| Crystal | Symmetry | System | Method | Calculated band gap [eV] | experiment |
|---|---|---|---|---|---|
| Sr₂SbNbO₆ | P4/mmm | - | PBE | 0.00 | - |
| Mn3Ni3Ge2 | R-3m | - | r2SCAN+rVV10 | 0.00 | - |
| ZrO₂ | P4₂/nmc | +1% uniaxial strain along [001] | GW (G₀W₀@PBE) | 5.60 | unstrained ZrO2 (tetragonal, P42/nmc): band gap = 5.8 eV |
| Hf4VN5 | R-3m | on the lattice of Ti4VN5 | TPSS | 0.00 | - |